{"formula": "amorphous AlN", "case": "reaction Al-N + HBr → Al-Br + H-N of one molecule with one Al-N bond, at one 1.9 Å bond picked as typical, with the attacked Al bonded to 4 N, and the leaving N to 4 Al at angles of 112°, 116° and 121° to the bond, in the product", "xc": "r2SCAN+rVV10", "remark": "a learned potential made the glass; other bonds change too; the molecule falls apart with no barrier; the attacked bond doesn't fully break", "Bader charge on the attacked Al atom [e]": 2.42, "Bader effective charge of the departing N atom [e]": -2.01, "net atomic charge of the molecule's Br from Bader analysis [e]": -0.86, "atoms-in-molecules (AIM) net charge of the transferred hydrogen [e]": 0.36}
{"formula": "amorphous HfAl2O5", "case": "reaction Al-O + H2O → Al-OH + H-O of one molecule with one Al-O bond, at one 1.75 Å bond picked as typical, with the attacked Al bonded to 4 O, and the leaving O to 1 Al and 2 Hf at angles of 96° and 126° to the bond, with the molecule beside it, before it reacts", "xc": "r2SCAN+rVV10", "remark": "a learned potential made the glass; other bonds change too", "Bader charge on the attacked Al atom [e]": 2.51, "Bader effective charge of the departing O atom [e]": -1.39, "net atomic charge of the molecule's O from Bader analysis [e]": -1.40, "atoms-in-molecules (AIM) net charge of the transferred hydrogen [e]": 0.67}
{"formula": "Zr2Al2O7 (amorphous)", "case": "reaction Al-O + HF → Al-F + H-O of one molecule with one Al-O bond, at one 1.84 Å bond picked for a low transition state, with the attacked Al bonded to 5 O, and the leaving O to 2 Al and 1 Zr at angles of 99° and 106° to the bond, before the molecule comes", "xc": "r2SCAN+rVV10", "remark": "a learned potential made the glass", "Bader charge on the attacked Al atom [e]": 2.51, "Bader effective charge of the departing O atom [e]": -1.54}
{"formula": "Al2SiO5 (amorphous)", "case": "reaction Al-O + H2O → Al-OH + H-O of one molecule with one Al-O bond, at one 1.87 Å bond picked as typical, with the attacked Al bonded to 5 O, and the leaving O to 4 Al at angles of 84°, 123° and 138° to the bond, at the transition state", "xc": "r2SCAN+rVV10", "remark": "a learned potential made the glass; the highest of 2 saddles", "Bader charge on the attacked Al atom [e]": 2.50, "Bader effective charge of the departing O atom [e]": -1.53, "net atomic charge of the molecule's O from Bader analysis [e]": -1.42, "atoms-in-molecules (AIM) net charge of the transferred hydrogen [e]": 0.62}
{"formula": "Al3O3N (amorphous)", "case": "reaction Al-N + H2O → Al-OH + H-N of one molecule with one Al-N bond, at one 1.88 Å bond picked for a low product, with the attacked Al bonded to 4 O and 1 N, and the leaving N to 4 Al at angles of 89°, 109° and 110° to the bond, in the product", "xc": "r2SCAN+rVV10", "remark": "a learned potential made the glass; other bonds change too; the molecule splits at another bond first; the attacked bond doesn't fully break", "Bader charge on the attacked Al atom [e]": 2.52, "Bader effective charge of the departing N atom [e]": -1.99, "net atomic charge of the molecule's O from Bader analysis [e]": -1.54, "atoms-in-molecules (AIM) net charge of the transferred hydrogen [e]": 0.37}
{"formula": "Al2O3 (amorphous)", "case": "reaction Al-O + H2 → Al-H + H-O of one molecule with one Al-O bond, at one 1.78 Å bond picked as typical, with the attacked Al bonded to 5 O, and the leaving O to 3 Al at angles of 129° and 136° to the bond, at the transition state", "xc": "r2SCAN+rVV10", "remark": "a learned potential made the glass; other bonds change too; the attacked bond doesn't fully break; a higher saddle may lie on the way", "Bader charge on the attacked Al atom [e]": 2.51, "Bader effective charge of the departing O atom [e]": -1.52, "q_Bader(attacking H of the molecule) [e]": -0.74, "atoms-in-molecules (AIM) net charge of the transferred hydrogen [e]": 0.61}
{"formula": "MgAl2O4 (amorphous)", "case": "reaction Al-O + H2O → Al-OH + H-O of one molecule with one Al-O bond, at one 1.91 Å bond picked as typical, with the attacked Al bonded to 6 O, and the leaving O to 3 Al and 1 Mg at angles of 91°, 95° and 166° to the bond, before the molecule comes", "xc": "r2SCAN+rVV10", "remark": "a learned potential made the glass", "Bader charge on the attacked Al atom [e]": 2.51, "Bader effective charge of the departing O atom [e]": -1.68}